First-principles data

Formula	Symmetry	Method	Remark	Result
Ni2Ga2Ge	No. 164	DFT-PBEsol	-	elastic stiffness c33 267.8 GPa; elastic stiffness c44 66.79 GPa; intraband plasma frequency ωp (isotropic average) 4.985 eV; ħω_p,ab 5.523 eV; c-axis Drude plasma frequency 3.680 eV; directionally averaged resistivity–mean free path product 15.20 10⁻¹⁶ Ω m²
FeRuIr6	No. 65	PBEsol+DMFT	not the ground state	highest long-lived on-site d-electron moment in the paramagnetic (PM) phase 1.218 μ_B; largest instantaneous d-shell moment m_inst 2.182 μ_B; mass enhancement m*/m 1.483
Mg2SnGeAs4	I-4	PET-MAD-S 1.6 (machine-learned potential)	-	bulk elastic modulus 54 GPa
NbV3Ni8	No. 71	DFT-r2SCAN	-	min. optical phonon freq. at Γ (imag. as negative) -67.17 1/cm